When the (001) surface plane of stannite Cu<sub>2</sub>CdGeSe<sub>4</sub> [I-42m] (slab: large) is calculated with the study of adsorption in HSE06 (starting from r2SCAN's structures), the adsorption energy E<sub>ads</sub> of H at the HSE06 level is 1.203 eV.

We ran DFT (r2SCAN) on Ca<sub>3</sub>Ga<sub>2</sub>O<sub>6</sub> [I4/mmm] and found that its mass density is 4.39 g/cm³, its decomposition energy (negative if stable) is 68 meV/atom and its cohesive energy per atom is 5.31 eV atom⁻¹.

When HfBi<sub>2</sub> [Pnnm] is calculated with DFT (r2SCAN), the K<sub>0</sub> is 76 GPa.

We ran hybrid DFT (HSE06) on Sc<sub>2</sub>Se<sub>2</sub>S [C2/m] and found that its calculated bandgap is 1.53 eV.

When the (21-31) surface plane of Zr<sub>7</sub>Pd<sub>3</sub> [P6<sub>3</sub>mc] is calculated with DFT (r2SCAN), the γ<sub>surf</sub> is 1.71 J/m2.

We ran DFT (r2SCAN) on the (310) surface plane of Nb<sub>8</sub>Re [I4/mmm] and found that its work function is 3.95 eV.

When the fluorine interstitial (F<sub>i</sub>) in BeCdGe<sub>2</sub>As<sub>4</sub> [I-4] is calculated with the study of a defect (r2SCAN, against HSE06's band edges), the mid-gap defect formation energy in the most favourable chemical-potential limit is 2.28 eV and the ΔE<sub>f</sub> of the interstitial (E<sub>F</sub> at mid-gap, μ of the pure element) is -2.58 eV.

When a neutral sulfur vacancy defect (Vac<sub>S</sub>) in Cu<sub>2</sub>CdSnTe<sub>2</sub>S<sub>2</sub> [Fmm2] is calculated with r2SCAN+rVV10, the vacancy-induced change in total magnetic moment is 0.00 μ_B.